compound  space group  case  method  remark  result
TiMoN  I41md  (110) surface, 5.9 Å film  DFT (r2SCAN)  -  density of states within about 0.2 eV of the Fermi energy 0.871 states/eV per atom
CrB-type ZrNi  -  (010) slab, 4.9 Å thick film  DFT-LDA  -  density of states within about 0.2 eV of the Fermi energy 1.066 states/eV per atom
hcp Gd  P63/mmc  -  DFT (PBE)  doubtful  density of states within about 0.2 eV of the Fermi energy 1.657 states/eV per atom; spin polarisation of the electronic states near the Fermi level -29.58 %
Li4NiPdAs4  C2/m  (100) surface, 18.9 Å film  DFT (PBEsol)  -  density of states within about 0.2 eV of the Fermi energy 0.203 states/eV per atom
tetragonal MoO2  -  (100) slab, 6.9 Å thick film  DFT (PBEsol)  -  density of states within about 0.2 eV of the Fermi energy 0.627 states/eV per atom; spin polarisation of the electronic states near the Fermi level 13.46 %; largest local magnetic moment (spin contribution) 0.515 μ_B
rock-salt SiC  Fm-3m  -  PW91  -  density of states within about 0.2 eV of the Fermi energy 0.149 states/eV per atom
tetragonal PtNi3Al4  P4/mmm  (110) slab, 10.2 Å thick film  WC  -  density of states within about 0.2 eV of the Fermi energy 0.462 states/eV per atom
vulcanite (CuTe)  Pmmn  sheet, N = 2 layers  revPBE+D3(BJ)  -  density of states within about 0.2 eV of the Fermi energy 0.353 states/eV per atom